Computed values

LAK on r²SCAN geometries gives a Ga atom (bonded to 4 O; 3.44 Å from the defect) at an O vacancy holding two H (charge +2; as one H on metal and a hydroxyl; the missing O was bonded to 1 In, 1 Ga and 1 Zn; nearest metals Ga at 1.8 Å, In at 2.4 Å, Zn at 2.5 Å, Zn at 3.0 Å and Ga at 3.6 Å) in a-InGaZnO4 (remark: such values missed their lab check; a learned potential made the glass) a C_Q (e²qQ/h) of ⁷¹Ga of -13.7 MHz.